Computed values

AlOs (space group Pm-3m, cubic), one Br atom captured by the Os monovacancy, Br coordination: 8 Al + 6 Os by r²SCAN -> shortest Br-Al interatomic distance 2.77 Å, shortest Br-Os interatomic distance 3.02 Å, off-center displacement of Br from the vacancy at the nearest ideal Os site 0.00 Å
Ru2Al3 (space group I4/mmm), Br migration by the interstitial mechanism, at the highest saddle for diffusion within the (001) plane, Br next to 5 Al and 1 Ru, host Ru displaced off the lattice sites by r²SCAN -> shortest Br-Al interatomic distance 2.23 Å, shortest Br-Ru interatomic distance 2.24 Å, off-center displacement of Br from the vacancy at the nearest ideal Ru site 1.23 Å, bromine hopping distance 1.15 Å